{"formula": "Bi2S2Se", "sg": "R-3m", "case": "sheet, 1 layer", "xc": "TASK", "calculated band gap [eV]": 2.09}
{"formula": "layered hexagonal MgMoN2", "case": "Zn on the Mo site, on 1 of 8 sublattice sites", "xc": "HSE06", "remark": "doubtful: the moment doesn't fit the electron count, so bands are partly filled on this k-mesh", "calculated gap between filled and empty levels [eV]": 0.000, "net spin moment of the cell [μB]": 1.784, "largest spin moment on one atom [μB]": 0.474}
{"formula": "BeHgS2", "sg": "R3m, #160", "case": "neutral Hg monovacancy, 28-atom supercell, referenced to the pure elements", "xc": "r²SCAN", "defect formation energy [eV]": 1.63}
{"formula": "KAuTe2", "sg": "P4/mbm, #127", "xc": "r²SCAN", "calculated widest gap near the Fermi level [eV]": 0.867, "calculated gap between filled and empty levels [eV]": 0.867}
{"formula": "Ba2LiAgHfS5", "sg": "P-1, #2", "xc": "WC", "calculated band gap [eV]": 0.68}
{"formula": "ScIrCoGa(110)", "sg": "F-43m, #216", "case": "t_film = 12.9 Å", "xc": "BEEF-vdW", "work function [eV]": 4.37}
{"formula": "Cu2SiTe3", "sg": "Fdd2", "xc": "PET-OMat-S+D3(BJ) (machine-learned potential)", "lowest optical phonon at the zone centre (negative if imaginary) [cm⁻¹]": 32.21}
{"formula": "ZnAlPS", "sg": "R3m, #160", "xc": "HISS", "mean electron mass [electron masses]": 0.35}